First-principles data

Task: estimate the DFT-LDA result for lead incorporated on the tin sublattice in δ-AuSn (1-in-16 replacement) (remark: doubtful).
Answer: electronic DOS in a window of about ±0.4 eV centered on the Fermi energy 0.311 states/eV per atom

Task: estimate the GGA-PBEsol result for a neutral missing iridium atom in LaIrSi3 (space group No. 107) (calculated in a cell of 25 atoms).
Answer: electronic DOS in a window of about ±0.4 eV centered on the Fermi energy 0.347 states/eV per atom

Q: What does DFT-LDA give for sodium incorporated on the lithium sublattice in LiTi2O4 (space group No. 141) (1-in-4 replacement)?
A: The electronic DOS in a window of about ±0.4 eV centered on the Fermi energy is 0.355 states/eV per atom.

Q: What does GGA-PBEsol give for a neutral magnesium self-interstitial in Mg2Pb (space group No. 164) (calculated in a cell of 27 atoms)?
A: The electronic DOS in a window of about ±0.4 eV centered on the Fermi energy is 0.408 states/eV per atom.

Q: What does GGA-PBEsol give for gallium incorporated on the aluminum sublattice (next to 4 Pt) in Pt3CuAl8 (space group No. 65) (1-in-16 replacement)?
A: The electronic DOS in a window of about ±0.4 eV centered on the Fermi energy is 0.365 states/eV per atom.

Q: What does rev-vdW-DF2 give for a neutral boron interstitial defect in rock-salt HfN (calculated in a cell of 32 atoms)?
A: The electronic DOS in a window of about ±0.4 eV centered on the Fermi energy is 0.257 states/eV per atom.

Q: What does GGA-PBE give for a neutral missing nitrogen atom (site 4 of 4) in Hf2TiCN2 (space group No. 156) (calculated in a cell of 36 atoms)?
A: The electronic DOS in a window of about ±0.4 eV centered on the Fermi energy is 0.298 states/eV per atom.

Q: What does r2SCAN+SOC give for Ge substituting for P (4-fold site) in WP2 (space group Cmc21) (1 in 24)?
A: The electronic DOS in a window of about ±0.4 eV centered on the Fermi energy is 0.191 states/eV per atom.